Simulation summary

## 4H-SiC (space group P63mc), S on C's site next to vanadium (V, which isn't a vacancy) on Si's site, 4H polytype, charge +1, spin 1, on the quasi-cubic site of C and the quasi-cubic site of Si, about C3v symmetry, nucleus: C with 3 Si at 1.84 to 1.85 Å and 1 V at 1.98 Å, 1.98 Å from the atom with the most spin, mean of 3 alike
r²SCAN on HSE06 geometries results
remark: in a test radical the isotropic part was over 25% off the all-electron value
isotropic ¹³C hyperfine coupling a: -8.82 MHz
axial ¹³C hyperfine coupling b (A∥ = a + 2b): 1.73 MHz

## C (space group Fd-3m), Tc on C's site, charge +1, spin 1, about Td symmetry, nucleus: C with 4 C at 1.54 to 1.56 Å, 2.96 Å from the atom with the most spin, mean of 12 alike
DD-PBE0 on HSE06 geometries results
isotropic ¹³C hyperfine coupling a: -0.80 MHz
axial ¹³C hyperfine coupling b (A∥ = a + 2b): 0.69 MHz
net spin on the atom (in its Voronoi cell): 0.000 electrons

## ferroelectric orthorhombic hafnium(IV) oxide, tantalum-carbon pair (Ta_Hf–C_O), charge 0, spin 1/2, on the O site with 3 Hf at a mean 2.10 Å, about C1 symmetry, nucleus: C with 1 Ta at 1.96 Å and 2 Hf at 2.23 to 2.24 Å, part of the defect and with the most spin
HSE06 results
remark: this charge is never the stable one; the electron may be partly the host's own
isotropic ¹³C hyperfine coupling a: 33.3 MHz
axial ¹³C hyperfine coupling b (A∥ = a + 2b): 53.6 MHz
net spin on the atom (in its Voronoi cell): 0.674 electrons
net s spin on the atom (in its PAW sphere): 0.016 electrons
net p spin on the atom (in its PAW sphere): 0.311 electrons

## BN (boron nitride) (space group F-43m), magnesium-carbon pair (Mg_B–C_B), charge +1, spin 1/2, about Cs symmetry, nucleus: C with 4 N at 1.44 to 1.52 Å, part of the defect, 4.3 Å from the atom with the most spin
DD-PBE0 on HSE06 geometries results
isotropic ¹³C hyperfine coupling a: -0.36 MHz
axial ¹³C hyperfine coupling b (A∥ = a + 2b): 0.30 MHz
net spin on the atom (in its Voronoi cell): 0.001 electrons